Relaxed structures from a DFT study of interstitial H near the interface of GeO2 on Ge(111)

They can include metastable forms and reference structures, such as a clean host or a free molecule. Learned potentials proposed many of the starting structures, and made any amorphous part.

A periodic cell (Ge119H5O64, charge +1), relaxed in r2SCAN:
188
Lattice="12.0419 0 0 -2.007 10.4286 0 0.332 0.7601 27.855" pbc="T T T"
Ge 4.226 0.194 0.817
Ge 6.207 3.686 0.825
Ge 2.109 3.628 0.945
Ge 4.129 7.228 0.863
Ge 11.935 0.303 0.971
Ge 0.005 7.16 0.971
Ge 10.117 3.762 1.124
Ge 8.159 0.242 1.167
Ge 8.195 7.281 1.192
Ge 0.039 9.56 1.483
Ge 4.171 2.524 1.623
Ge 2.111 6.028 1.586
Ge 6.118 6.037 1.61
Ge 0.082 2.579 1.822
Ge 4.115 9.468 1.807
Ge 8.118 2.578 1.854
Ge 10.123 6.04 1.971
Ge 8.102 9.533 2.039
Ge 4.147 2.534 4.117
Ge 2.105 6.025 4.082
Ge 6.127 6.018 4.112
Ge 0.092 9.535 4.053
Ge 4.125 9.501 4.244
Ge 0.111 2.564 4.257
Ge 8.12 2.586 4.29
Ge 10.141 6.028 4.379
Ge 8.133 9.516 4.427
Ge 4.104 4.864 4.929
Ge 2.126 1.391 4.989
Ge 6.113 1.395 5.043
Ge 2.074 8.341 4.953
Ge 10.133 1.436 5.097
Ge 0.143 4.878 5.055
Ge 8.083 4.9 5.093
Ge 6.097 8.299 5.063
Ge 10.178 8.371 5.096
Ge 4.103 4.863 7.4
Ge 2.091 8.336 7.44
Ge 2.121 1.391 7.47
Ge 6.125 1.405 7.491
Ge 10.136 1.431 7.526
Ge 0.14 4.869 7.498
Ge 8.096 4.898 7.542
Ge 6.103 8.315 7.511
Ge 10.156 8.358 7.557
Ge 4.122 0.228 8.266
Ge 12.132 0.261 8.323
Ge 2.135 3.707 8.318
Ge 6.07 3.726 8.304
Ge 10.135 3.759 8.295
Ge 0.113 7.17 8.326
Ge 4.08 7.151 8.285
Ge 6.124 10.651 8.277
Ge 8.109 7.208 8.377
Ge 10.133 3.768 10.733
Ge 2.144 10.653 10.713
Ge 6.142 10.657 10.723
Ge 2.152 3.723 10.798
Ge 6.066 3.727 10.759
Ge 4.097 7.138 10.755
Ge 0.111 7.153 10.771
Ge 10.118 10.693 10.779
Ge 8.089 7.202 10.86
Ge 8.101 2.574 11.427
Ge 0.113 9.504 11.435
Ge 0.096 2.612 11.538
Ge 4.141 9.463 11.495
Ge 10.118 6.06 11.63
Ge 4.116 2.495 11.658
Ge 2.104 6.031 11.692
Ge 6.06 6.004 11.698
Ge 8.111 9.533 11.677
Ge 8.097 2.621 13.826
Ge 0.109 9.459 13.837
Ge 4.188 9.443 13.925
Ge 0.065 2.645 13.984
Ge 10.083 6.036 14.092
Ge 4.141 2.449 14.174
Ge 6.039 5.933 14.213
Ge 2.052 6.081 14.198
Ge 8.095 9.544 14.185
Ge 1.989 1.311 14.614
Ge 6.271 1.289 14.737
Ge 10.059 1.535 14.705
Ge 8.1 4.822 14.834
Ge 10.178 8.395 14.765
Ge 2.133 8.504 14.795
Ge 6.109 8.272 14.937
Ge 3.947 4.733 15.018
Ge 0.022 4.914 14.957
O 6.967 0.844 16.333
H 8.243 4.643 16.34
O 9.941 2.224 16.366
O 1.492 0.983 16.477
O 10.643 8.564 16.518
O 2.26 9.118 16.503
O 3.623 4.11 16.685
O 6.217 8.245 16.737
H 2.07 1.495 17.146
O 1.016 6.929 17.326
Ge 0.171 5.394 17.379
Ge -1.351 10.026 17.415
O 3.81 6.938 17.465
O 6.175 5.515 17.713
Ge 2.37 7.902 17.765
O 9.047 10.451 17.756
Ge 10.162 1.536 17.938
Ge 5.5 7.127 17.875
Ge 6.993 1.24 18.014
O 6.181 2.779 18.201
Ge 2.878 3.894 18.224
O 10.774 5.843 18.26
O 2.794 2.108 18.359
O 1.213 4.354 18.352
O 8.613 1.248 18.674
O 11.21 2.636 18.798
Ge 6.768 4.296 18.825
O 8.511 4.324 18.824
O -0.251 9.962 18.759
O 4.127 10.397 18.819
O 8.451 7.142 19.248
Ge 9.456 5.706 19.362
O 2.331 8.425 19.427
O 3.712 4.665 19.529
O 5.707 7.692 19.511
Ge 2.372 0.935 19.642
Ge 3.096 9.851 20.099
Ge 7.268 7.887 20.305
O 7.611 9.592 20.332
O 3.83 0.571 20.489
Ge 11.731 2.518 20.476
O 6.278 4.394 20.503
O 1.104 1.501 20.661
Ge 4.607 4.524 21.017
O 9.878 5.533 21.03
O 0.205 4.028 21.138
O 10.33 1.849 21.264
O 4.02 9.575 21.528
O 0.348 6.756 21.671
Ge 7.834 10.656 21.695
O 4.027 3.173 21.947
Ge 11.365 5.331 21.93
O 4.527 5.986 21.947
O 7.207 7.13 21.881
O 9.207 9.98 22.546
O 0.271 9.561 22.552
O 6.357 10.734 22.605
Ge 5.861 6.634 22.887
Ge 0.785 7.913 22.892
O 2.49 7.928 23.222
Ge 3.861 9.012 23.181
O 2.077 1.833 23.444
H 11.048 5.032 23.37
H 6.529 11.039 23.51
Ge 3.397 2.969 23.564
O 5.215 8.036 23.689
Ge 0.043 10.595 23.96
O 6.351 5.397 24.055
O 2.793 4.483 24.192
O -0.125 7.498 24.329
Ge 9.142 9.791 24.266
O 3.936 10.334 24.323
O 8.706 8.134 24.512
O 4.619 2.393 24.683
O -1.36 10.244 24.904
O 7.971 10.909 24.922
O 1.28 10.288 25.159
Ge 4.779 0.752 25.312
O 9.976 3.119 25.734
Ge 2.921 5.095 25.823
Ge 6.168 5.472 25.808
Ge 0.419 6.797 25.82
O -0.134 5.14 25.884
O 9.228 5.784 25.851
O 2.154 6.662 25.916
Ge 8.487 7.343 26.037
Ge 10.128 1.488 26.347
O 4.519 5.531 26.331
O 6.788 7.03 26.314
Ge 10.353 4.624 26.559
O 6.852 4.263 26.891
O 5.203 0.831 26.985
O 2.333 3.991 27.037
O 11.678 1.324 27.148
O -0.15 7.812 27.099
O 8.716 1.002 27.249
H 4.445 8.157 27.203
O 8.945 8.408 27.326

A periodic cell (Ge119H5O64, charge -1), relaxed in r2SCAN:
188
Lattice="12.0419 0 0 -2.007 10.4286 0 0.332 0.7601 27.855" pbc="T T T"
Ge 4.22 0.209 0.773
Ge 6.194 3.682 0.793
Ge 2.101 3.618 0.93
Ge 4.113 7.217 0.856
Ge 11.925 0.295 0.977
Ge -0.008 7.15 0.976
Ge 10.111 3.747 1.128
Ge 8.147 0.228 1.16
Ge 8.182 7.272 1.206
Ge 0.038 9.556 1.468
Ge 4.163 2.523 1.62
Ge 2.098 6.015 1.591
Ge 6.103 6.026 1.608
Ge 0.079 2.57 1.83
Ge 8.1 2.567 1.837
Ge 4.094 9.464 1.787
Ge 10.112 6.027 1.98
Ge 8.091 9.527 2.048
Ge 0.086 9.528 4.045
Ge 4.135 2.532 4.113
Ge 2.094 6.013 4.091
Ge 6.112 6.007 4.111
Ge 4.105 9.494 4.23
Ge 0.102 2.556 4.266
Ge 8.103 2.569 4.274
Ge 10.13 6.013 4.386
Ge 8.121 9.509 4.435
Ge 4.096 4.855 4.946
Ge 2.121 1.381 4.991
Ge 6.095 1.385 5.04
Ge 2.061 8.332 4.961
Ge 10.117 1.432 5.105
Ge 0.132 4.867 5.075
Ge 8.067 4.878 5.085
Ge 6.079 8.293 5.063
Ge 10.17 8.361 5.095
Ge 4.102 4.848 7.422
Ge 2.116 1.381 7.471
Ge 6.105 1.395 7.487
Ge 10.117 1.424 7.537
Ge 0.129 4.855 7.52
Ge 8.081 4.867 7.528
Ge 2.08 8.328 7.452
Ge 6.089 8.305 7.513
Ge 10.148 8.347 7.553
Ge 12.126 0.254 8.314
Ge 2.131 3.694 8.336
Ge 6.069 3.703 8.338
Ge 10.117 3.75 8.321
Ge 4.07 7.141 8.301
Ge 0.101 7.161 8.342
Ge 8.1 7.173 8.35
Ge 2.103 10.646 8.292
Ge 6.095 10.645 8.284
Ge 2.127 10.648 10.746
Ge 6.104 10.654 10.725
Ge 2.144 3.698 10.815
Ge 6.083 3.689 10.803
Ge 10.105 3.756 10.765
Ge 4.084 7.124 10.771
Ge 0.095 7.154 10.789
Ge 8.083 7.16 10.819
Ge 10.106 10.688 10.76
Ge 8.109 2.541 11.544
Ge 0.074 2.604 11.542
Ge 4.117 9.444 11.539
Ge 0.087 9.503 11.462
Ge 8.088 9.492 11.56
Ge 4.117 2.492 11.707
Ge 2.086 6.012 11.697
Ge 6.055 5.983 11.698
Ge 10.108 6.058 11.665
Ge 0.069 9.503 13.859
Ge 8.306 2.521 13.962
Ge 0.136 2.65 13.969
Ge 4.162 9.439 13.982
Ge 8.074 9.518 14.001
Ge 10.069 6.08 14.142
Ge 4.172 2.415 14.219
Ge 6.04 5.914 14.208
Ge 2.051 6.056 14.2
Ge 2.026 1.339 14.745
Ge 6.343 1.302 14.75
Ge 8.104 4.787 14.805
Ge 6.155 8.271 14.848
Ge 2.065 8.475 14.778
Ge 10.132 8.456 14.806
Ge 10.353 1.373 14.926
Ge 0.004 4.909 14.935
Ge 3.959 4.715 15.025
H 11.43 0.544 15.872
H 8.232 4.702 16.32
O 6.857 0.705 16.373
O 9.818 2.289 16.44
O 1.65 1.177 16.486
O 1.905 8.944 16.516
O 6.511 8.297 16.626
O 10.46 8.756 16.556
O 3.704 4.323 16.752
O 4.015 7.321 17.194
Ge -1.364 10.357 17.276
Ge 0.216 5.204 17.393
O 6.205 5.628 17.617
O 1.482 6.403 17.588
Ge 5.652 7.284 17.764
Ge 2.431 7.826 17.756
O 6.279 2.894 17.944
Ge 6.977 1.29 17.998
Ge 10.122 1.717 18.051
O 1.129 3.865 18.144
Ge 2.879 3.863 18.203
O 10.896 5.888 18.278
O 9.274 10.845 18.254
O 3.331 2.236 18.645
O -0.183 10.058 18.586
O 8.565 1.264 18.723
Ge 6.759 4.38 18.701
O 8.495 4.404 18.805
O 4.043 10.566 18.892
O 10.869 3.01 18.983
Ge 9.531 5.715 19.332
O 8.55 7.175 19.253
O 5.804 7.772 19.431
O 2.464 8.35 19.411
Ge 2.453 0.973 19.5
O 3.455 4.929 19.496
Ge 3.062 9.843 20.109
O 6.126 4.41 20.336
Ge 7.342 7.914 20.276
O 7.662 9.615 20.335
Ge 11.782 2.605 20.432
O 1.156 1.611 20.473
O 1.696 10.809 20.58
Ge 4.47 4.627 20.873
O 9.926 5.521 21.01
O 0.304 4.07 21.187
O 10.493 1.863 21.369
O 4.03 9.553 21.524
O 0.371 6.797 21.687
Ge 7.92 10.682 21.679
O 3.948 3.262 21.845
O 7.213 7.12 21.84
Ge -0.635 5.352 21.924
O 4.507 6.032 21.906
O 0.212 9.569 22.599
O 9.237 9.92 22.558
O 6.425 10.763 22.573
Ge 5.855 6.645 22.834
Ge 0.778 7.944 22.918
Ge 3.873 9.024 23.174
O 2.473 7.98 23.297
O 2.048 1.867 23.417
H 11.055 5.079 23.363
H 8.585 0.668 23.468
Ge 3.371 3.009 23.463
O 5.222 8.034 23.678
O 6.346 5.414 24.021
Ge 0.023 10.641 23.967
O 2.771 4.499 24.166
O -0.134 7.493 24.35
Ge 9.158 9.784 24.272
O 3.95 10.345 24.329
O 8.742 8.123 24.535
O 4.626 2.422 24.555
O -1.369 10.292 24.936
O 7.968 10.888 24.928
O 1.27 10.362 25.166
Ge 4.782 0.811 25.259
O 9.944 3.106 25.741
Ge 2.915 5.081 25.802
Ge 6.158 5.48 25.769
Ge 0.406 6.776 25.826
O -0.144 5.116 25.888
O 9.216 5.773 25.88
O 2.138 6.64 25.948
Ge 8.484 7.338 26.05
Ge 10.115 1.473 26.344
O 4.511 5.534 26.3
O 6.781 7.03 26.304
Ge 10.345 4.606 26.566
O 5.196 0.95 26.937
O 6.832 4.265 26.858
O 2.345 3.969 27.022
O -0.176 7.781 27.109
O 8.705 0.972 27.243
O 11.658 1.347 27.162
H 4.425 8.137 27.195
O 8.929 8.406 27.341

A periodic cell (Ge119H5O64, net moment 1 μB), relaxed in HSE06:
188
Lattice="12.0419 0 0 -2.007 10.4286 0 0.332 0.7601 27.855" pbc="T T T"
Ge 4.236 0.207 0.805
Ge 6.219 3.687 0.801
Ge 2.125 3.627 0.95
Ge 4.147 7.226 0.861
Ge 11.956 0.306 1.001
Ge 0.03 7.165 0.965
Ge 10.13 3.755 1.133
Ge 8.174 0.247 1.195
Ge 8.209 7.271 1.195
Ge 0.062 9.565 1.495
Ge 4.191 2.53 1.631
Ge 2.13 6.029 1.595
Ge 6.132 6.031 1.615
Ge 0.101 2.585 1.843
Ge 4.125 9.472 1.799
Ge 8.124 2.586 1.866
Ge 10.149 6.042 1.965
Ge 8.12 9.527 2.051
Ge 4.172 2.55 4.122
Ge 2.129 6.038 4.089
Ge 6.149 6.028 4.114
Ge 0.118 9.548 4.058
Ge 4.14 9.514 4.239
Ge 0.134 2.578 4.277
Ge 8.138 2.6 4.299
Ge 10.177 6.045 4.372
Ge 8.156 9.524 4.439
Ge 4.129 4.879 4.938
Ge 2.156 1.404 4.995
Ge 6.133 1.405 5.048
Ge 2.096 8.353 4.962
Ge 10.152 1.447 5.107
Ge 0.171 4.895 5.068
Ge 8.119 4.919 5.08
Ge 6.114 8.313 5.062
Ge 10.208 8.386 5.104
Ge 4.135 4.881 7.408
Ge 2.121 8.357 7.447
Ge 2.157 1.411 7.473
Ge 6.15 1.422 7.494
Ge 10.162 1.447 7.538
Ge 0.173 4.894 7.51
Ge 8.144 4.921 7.519
Ge 6.127 8.334 7.51
Ge 10.191 8.381 7.563
Ge 4.15 0.244 8.287
Ge 8.15 0.24 8.288
Ge 0.13 0.288 8.327
Ge 2.165 3.727 8.328
Ge 6.125 3.755 8.275
Ge 10.171 3.778 8.302
Ge 0.147 7.198 8.345
Ge 4.109 7.17 8.293
Ge 8.139 7.225 8.36
Ge 6.134 3.767 10.716
Ge 10.179 3.784 10.743
Ge 2.168 10.681 10.737
Ge 6.155 10.676 10.735
Ge 0.134 0.308 10.78
Ge 2.182 3.737 10.804
Ge 0.15 7.201 10.794
Ge 4.13 7.159 10.76
Ge 8.122 7.222 10.832
Ge 8.143 2.598 11.437
Ge 0.139 9.547 11.504
Ge 4.154 9.474 11.529
Ge 0.131 2.637 11.593
Ge 4.193 2.557 11.602
Ge 10.151 6.09 11.607
Ge 8.159 9.558 11.611
Ge 2.138 6.046 11.687
Ge 6.103 6.027 11.69
Ge 8.194 2.626 13.842
Ge 0.144 9.606 13.918
Ge 4.194 9.45 13.971
Ge 4.232 2.505 14.07
Ge 0.191 2.648 14.05
Ge 10.109 6.107 14.061
Ge 8.16 9.564 14.081
Ge 6.072 5.957 14.206
Ge 2.102 6.084 14.186
Ge 6.313 1.324 14.694
Ge 10.156 1.515 14.698
Ge 2.174 1.437 14.809
Ge 8.15 4.852 14.806
Ge 2.105 8.487 14.817
Ge 10.218 8.456 14.772
Ge 0.034 4.967 14.903
Ge 6.191 8.318 14.864
Ge 3.999 4.736 15.031
O 6.761 0.766 16.337
H 8.323 4.685 16.314
O 9.768 1.895 16.399
O 0.623 1.037 16.63
O 6.448 8.331 16.647
O 10.488 8.559 16.556
O 1.911 8.865 16.57
O 3.747 4.267 16.747
H 0.669 1.848 17.167
O 4.001 7.226 17.275
Ge 0.203 5.248 17.354
Ge 10.425 9.96 17.56
O 6.283 5.657 17.66
O 1.445 6.378 17.822
Ge 5.655 7.281 17.784
Ge 2.438 7.778 17.827
O 6.257 2.932 17.947
O 1.101 3.787 17.879
Ge 6.856 1.301 17.97
Ge 9.991 1.295 18.002
Ge 2.838 3.763 18.132
O 8.79 10.171 18.136
O 10.841 5.745 18.281
O 3.061 2.046 18.434
O 8.42 1.208 18.725
Ge 6.766 4.382 18.741
O -0.326 9.917 18.724
O 11.02 2.477 18.771
O 3.863 10.62 18.837
O 8.489 4.427 18.931
O 8.584 7.265 19.294
Ge 9.508 5.772 19.386
O 5.814 7.802 19.431
Ge 2.355 0.891 19.55
O 3.374 4.699 19.515
O 2.478 8.351 19.463
Ge 3.034 9.861 20.134
O 6.075 4.358 20.339
Ge 7.324 7.934 20.314
Ge 11.681 2.483 20.387
O 1.065 1.504 20.525
O 7.516 9.638 20.507
O 1.641 10.804 20.578
O 0.172 4.055 20.874
Ge 4.428 4.534 20.886
O 9.937 5.643 21.055
O 10.36 1.897 21.356
O 4.012 9.672 21.547
O 0.449 6.714 21.674
O 7.186 7.008 21.793
Ge 7.81 10.735 21.812
O 3.95 3.184 21.877
Ge -0.593 5.298 21.852
O 4.472 5.961 21.877
O 0.186 9.495 22.592
O 9.185 10.025 22.618
O 6.358 10.885 22.743
Ge 5.828 6.571 22.8
Ge 0.805 7.888 22.895
O 2.501 7.979 23.218
Ge 3.895 9.025 23.163
H 11.216 4.875 23.28
O 2.07 1.8 23.422
Ge 3.389 2.934 23.5
O 5.248 8.014 23.577
H 8.57 0.668 23.663
O 6.303 5.37 24.01
Ge 0.038 10.575 23.959
O 2.79 4.417 24.197
O -0.094 7.42 24.318
Ge 9.168 9.78 24.322
O 3.979 10.261 24.396
O 8.77 8.114 24.529
O 4.65 2.337 24.558
O -1.341 10.255 24.946
O 7.981 10.851 25.012
O 1.304 10.281 25.12
Ge 4.797 0.741 25.282
O 10.011 3.099 25.745
Ge 2.93 5.051 25.811
Ge 6.164 5.453 25.762
Ge 0.445 6.773 25.822
O -0.123 5.13 25.928
O 9.229 5.754 25.875
O 2.172 6.615 25.898
Ge 8.491 7.311 26.029
O 4.525 5.492 26.298
O 6.79 7.009 26.251
Ge 10.147 1.483 26.385
Ge 10.364 4.606 26.568
O 6.849 4.27 26.87
O 5.157 0.907 26.96
O 2.353 3.978 27.051
O -0.087 7.817 27.089
O 11.688 1.328 27.187
H 4.463 8.144 27.199
O 8.729 1.043 27.285
O 8.939 8.362 27.326

A periodic cell (Ge238H9O128, charge -1), relaxed in HSE06:
375
Lattice="10.0349 10.4286 0 -14.0489 10.4286 0 0.332 0.7601 27.855" pbc="T T T"
Ge -9.866 10.625 0.809
Ge 2.181 10.621 0.823
Ge -7.871 14.102 0.817
Ge 4.166 14.106 0.813
Ge -7.944 7.209 0.869
Ge 4.093 7.206 0.881
Ge 0.082 14.042 0.93
Ge -0.137 0.277 0.986
Ge 2.085 3.611 0.954
Ge -0.019 7.144 1.021
Ge -2.138 10.706 1.01
Ge -2.022 17.564 0.97
Ge -1.953 3.733 1.141
Ge -3.957 14.159 1.109
Ge -3.877 7.252 1.225
Ge -5.924 10.656 1.191
Ge 6.119 10.653 1.175
Ge -5.879 17.682 1.199
Ge -12.023 9.538 1.484
Ge 0.023 9.545 1.519
Ge -5.952 6.017 1.63
Ge 2.089 6.006 1.623
Ge -9.895 12.944 1.64
Ge 2.145 12.945 1.638
Ge -7.953 16.448 1.62
Ge 0.086 16.435 1.6
Ge 0.065 2.555 1.833
Ge -7.962 9.457 1.799
Ge 4.085 9.456 1.81
Ge -1.935 12.992 1.825
Ge -5.954 12.996 1.862
Ge 6.079 12.991 1.863
Ge -1.94 6.013 2.003
Ge 8.076 9.51 2.048
Ge -3.94 16.437 1.967
Ge -3.966 9.512 2.063
Ge -11.971 9.507 4.047
Ge -5.946 5.997 4.125
Ge 2.076 6.002 4.115
Ge 0.071 9.513 4.078
Ge 2.116 12.949 4.13
Ge -9.925 12.952 4.128
Ge -7.948 16.432 4.117
Ge 0.076 16.428 4.095
Ge -7.951 9.484 4.239
Ge 0.085 2.537 4.267
Ge 4.096 9.486 4.252
Ge -5.953 12.997 4.294
Ge -1.915 12.968 4.263
Ge 6.081 12.993 4.297
Ge -1.929 5.999 4.406
Ge -3.937 9.493 4.449
Ge 8.106 9.49 4.436
Ge -3.928 16.418 4.371
Ge 4.093 4.855 4.945
Ge -9.985 8.319 4.961
Ge 2.061 8.325 4.978
Ge -11.934 11.793 4.982
Ge -7.953 11.807 5.042
Ge 0.11 11.801 5.004
Ge 2.082 15.275 4.952
Ge 0.119 4.849 5.079
Ge -3.988 4.875 5.109
Ge -5.972 8.284 5.069
Ge -1.881 8.349 5.108
Ge 6.075 8.285 5.077
Ge -3.935 11.847 5.101
Ge 4.086 11.808 5.062
Ge 8.1 11.843 5.102
Ge -5.986 15.309 5.095
Ge -1.878 15.28 5.062
Ge -3.885 18.763 5.071
Ge 4.085 4.851 7.41
Ge -9.968 8.308 7.448
Ge 2.081 15.266 7.423
Ge 0.104 4.831 7.519
Ge -5.966 8.29 7.516
Ge 2.073 8.315 7.463
Ge 6.075 8.295 7.527
Ge -11.945 11.788 7.455
Ge -7.945 11.81 7.486
Ge -3.936 11.833 7.529
Ge 0.106 11.794 7.483
Ge 4.095 11.813 7.513
Ge 8.1 11.829 7.531
Ge -5.982 15.298 7.538
Ge -1.882 15.26 7.503
Ge -3.911 18.736 7.521
Ge -3.982 4.867 7.553
Ge -1.907 8.327 7.562
Ge -1.95 3.726 8.316
Ge 2.129 3.681 8.296
Ge -7.974 7.128 8.306
Ge 0.1 7.142 8.328
Ge 4.065 7.138 8.323
Ge -9.938 10.634 8.263
Ge -5.938 10.627 8.28
Ge 2.108 10.636 8.306
Ge 6.103 10.631 8.305
Ge 10.114 10.635 8.264
Ge -1.924 10.666 8.309
Ge -7.998 14.128 8.312
Ge 0.123 14.109 8.334
Ge -3.936 14.165 8.286
Ge -1.905 17.563 8.318
Ge -3.952 7.181 8.378
Ge 4.045 14.129 8.353
Ge -5.952 17.608 8.365
Ge -9.916 10.636 10.708
Ge -5.923 10.623 10.725
Ge -3.946 14.17 10.718
Ge -3.942 21.054 10.695
Ge -1.957 3.723 10.754
Ge 2.122 3.682 10.754
Ge -7.954 7.109 10.776
Ge 0.098 7.113 10.765
Ge 4.06 7.114 10.798
Ge 2.13 10.631 10.762
Ge 6.113 10.629 10.757
Ge -1.926 10.672 10.753
Ge -8.022 14.114 10.767
Ge 0.138 14.115 10.813
Ge 4.028 14.123 10.822
Ge -1.902 17.541 10.762
Ge -5.979 17.594 10.841
Ge -3.958 7.159 10.855
Ge 0.078 2.529 11.412
Ge -11.936 9.466 11.392
Ge 0.096 9.467 11.431
Ge -5.967 12.974 11.418
Ge -7.924 9.439 11.509
Ge -1.931 13.023 11.503
Ge 6.054 12.961 11.521
Ge -1.922 6.03 11.637
Ge 4.132 9.444 11.577
Ge -3.918 9.506 11.625
Ge 8.121 9.497 11.634
Ge -3.939 16.462 11.615
Ge -5.979 5.992 11.736
Ge 2.074 5.971 11.703
Ge -9.974 12.902 11.678
Ge 2.088 12.897 11.745
Ge -7.997 16.402 11.683
Ge 0.092 16.425 11.699
Ge 0.101 2.707 13.795
Ge -11.928 9.442 13.781
Ge 0.116 9.422 13.822
Ge -5.965 12.991 13.818
Ge -7.878 9.426 13.945
Ge -1.921 13.052 13.93
Ge 4.173 9.402 14.032
Ge 6.053 12.976 13.95
Ge -1.838 5.936 14.083
Ge -3.872 9.517 14.104
Ge 8.143 9.524 14.122
Ge -3.981 16.439 14.076
Ge 1.894 5.912 14.192
Ge -10.012 12.831 14.194
Ge -8.04 16.317 14.184
Ge 0.058 16.456 14.207
Ge -5.98 5.935 14.261
Ge 2.083 12.818 14.281
Ge -12.179 11.69 14.631
Ge -3.953 11.93 14.645
Ge 8.157 11.956 14.569
Ge 2.101 8.323 14.72
Ge -7.848 11.725 14.696
Ge -0.078 11.672 14.714
Ge -3.832 18.794 14.741
Ge -3.879 4.829 14.805
Ge -1.828 8.311 14.758
Ge -9.944 8.446 14.773
Ge -5.958 15.212 14.787
Ge 6.185 8.241 14.872
Ge -5.87 8.332 14.874
Ge 4.211 11.665 14.938
Ge -1.993 15.317 14.923
Ge 3.906 4.716 14.983
Ge 1.985 15.142 15.067
Ge -0.024 4.733 15.27
O -1.948 2.145 16.257
H -3.698 4.721 16.314
O -7.244 11.28 16.319
O -12.786 11.45 16.312
O -4.06 12.559 16.319
H -5.803 15.04 16.294
O 1.918 8.821 16.433
O -0.778 11.47 16.359
O -1.51 8.582 16.529
O -10.071 8.957 16.502
O -3.373 18.974 16.479
O 3.771 4.268 16.72
O 6.444 8.227 16.656
O -5.648 8.52 16.655
O 4.548 11.195 16.651
O 1.823 14.793 16.817
O 3.974 7.103 17.264
O -8.023 7.286 17.324
Ge -1.335 10.123 17.321
Ge -3.262 20.515 17.279
Ge -1.773 15.653 17.371
O -7.779 15.973 17.647
O -0.571 16.901 17.575
O -5.618 5.898 17.656
Ge 0.14 6.485 17.705
O 4.754 13.668 17.71
Ge 5.636 7.168 17.777
Ge -6.375 7.454 17.821
Ge -9.611 7.852 17.777
Ge 2.654 8.113 17.848
O 9.162 10.416 17.85
Ge 8.309 11.931 17.832
Ge -3.888 11.936 17.918
O -2.924 10.486 17.962
Ge -7.101 11.702 17.977
O -0.826 14.312 18.046
H 0.579 3.746 18.09
O 1.238 4.468 18.087
Ge 5.079 12.003 18.1
Ge 2.919 3.946 18.178
O -7.837 13.263 18.184
Ge 0.907 14.273 18.191
O -3.133 16.221 18.319
O 6.742 11.71 18.54
O 1.264 12.586 18.503
O -11.088 12.663 18.467
O -12.189 10.015 18.627
O -0.135 9.997 18.583
O -5.475 11.678 18.573
O -0.703 2.658 18.704
Ge -5.074 4.631 18.712
O 1.489 7.202 18.712
O 3.465 9.303 18.796
O -7.954 10.468 18.836
O -3.069 13.159 18.847
Ge -7.251 14.774 18.793
O -5.518 14.817 18.84
O -3.382 4.765 19.058
O -0.941 6.19 19.089
O -5.417 17.622 19.319
O 5.843 7.635 19.439
O -9.643 8.408 19.423
Ge -4.496 16.131 19.375
O 3.622 4.843 19.5
O -6.242 7.928 19.484
Ge -11.644 11.405 19.537
Ge 0.464 11.374 19.482
O -3.406 7.54 19.589
O 4.262 11.717 19.614
O 1.421 15.238 19.564
Ge -2.485 6.069 19.799
Ge -8.964 9.87 20.097
Ge 3.341 10.351 20.162
O 7.545 9.6 20.347
O 4.162 14.911 20.256
Ge -6.697 18.307 20.287
Ge -0.286 2.515 20.414
Ge -4.786 8.177 20.427
O -0.878 11.949 20.412
Ge -2.246 13.009 20.377
O -7.827 14.885 20.439
O -4.652 9.899 20.486
O -10.273 10.946 20.501
O 1.113 1.493 20.576
O 1.701 10.777 20.55
Ge 2.539 15.045 20.871
Ge -9.493 15.054 20.94
O -1.658 14.532 20.963
O -4.095 15.897 21.042
O 0.162 4.043 21.062
O 8.332 12.284 21.159
O -3.509 12.451 21.445
O -2.183 5.684 21.473
O -8.043 9.624 21.546
O 4.049 9.626 21.56
Ge 7.798 10.705 21.653
O -1.657 17.234 21.658
O 0.498 6.691 21.805
Ge -4.24 10.923 21.821
O 4.535 6.041 21.942
O -4.91 7.276 21.921
O -10.061 13.708 21.894
O 2.136 13.684 21.892
Ge -2.566 15.73 21.867
O 2.519 16.466 21.875
O -6.811 17.548 21.861
Ge -0.573 5.303 22.05
O 9.132 10.012 22.545
O 0.195 9.519 22.585
O -2.979 9.985 22.586
O 6.359 10.893 22.601
O -1.829 20.009 22.569
O -5.69 11.181 22.734
Ge -6.24 6.681 22.872
Ge 5.883 6.666 22.86
Ge -1.276 18.381 22.891
Ge 0.83 7.931 22.955
O -9.618 8.009 23.237
Ge -8.232 9.058 23.184
Ge 3.912 9.08 23.199
O 2.518 8.044 23.323
O 0.161 12.286 23.304
H -2.792 15.35 23.308
O -11.987 12.317 23.387
H -0.657 4.848 23.485
H 6.577 11.149 23.508
Ge 1.461 13.433 23.47
Ge -10.671 13.453 23.498
O -6.906 8.058 23.698
O 5.271 8.087 23.652
H -5.488 11.291 23.671
Ge -12.049 10.666 23.928
Ge 0.052 10.656 23.901
O -5.748 5.442 24.035
O -7.701 15.865 24.047
O 2.761 4.497 24.202
O 0.81 14.897 24.169
Ge -2.885 9.812 24.293
O -2.162 17.917 24.326
Ge -4.945 20.246 24.255
O -0.089 7.523 24.391
O -8.157 10.353 24.351
O 3.977 10.359 24.39
O -5.307 18.58 24.532
O -3.178 8.136 24.572
O 2.651 12.846 24.616
O -9.45 12.854 24.605
O -1.374 10.431 24.844
O -3.423 20.776 24.866
O -4.099 10.832 25.018
O 7.919 10.889 24.952
O -10.821 10.375 25.131
O 1.278 10.369 25.11
Ge -9.32 11.24 25.289
Ge 2.777 11.23 25.298
O -2.051 3.107 25.75
O -4.068 13.515 25.738
Ge 2.915 5.088 25.831
Ge -5.894 5.506 25.785
Ge 0.914 15.513 25.793
Ge -7.887 15.913 25.792
Ge -1.607 17.209 25.8
O -0.152 5.157 25.947
O -2.852 5.755 25.909
Ge 0.419 6.804 25.869
O -2.171 15.562 25.88
O -4.847 16.199 25.861
O 0.121 17.06 25.874
O 2.145 6.642 25.977
Ge -5.564 17.767 26.032
Ge -3.54 7.337 26.054
O 4.515 5.529 26.303
O -5.25 7.058 26.263
O 2.494 15.988 26.306
O -7.261 17.464 26.301
Ge -3.937 11.899 26.386
Ge 8.094 11.906 26.36
Ge -3.717 15.034 26.543
Ge -1.703 4.611 26.581
O -7.224 14.708 26.886
O 4.799 14.724 26.879
O 2.346 3.984 27.048
O -8.933 11.343 26.966
O 3.123 11.332 26.985
O 0.332 14.427 27.021
O -0.142 7.814 27.148
O -2.144 18.213 27.096
O -0.407 1.287 27.171
H -7.623 8.124 27.207
H 4.401 8.121 27.219
O -2.401 11.725 27.193
O -5.361 11.468 27.282
O 6.678 11.457 27.264
O -5.107 18.796 27.342
O -3.108 8.366 27.371
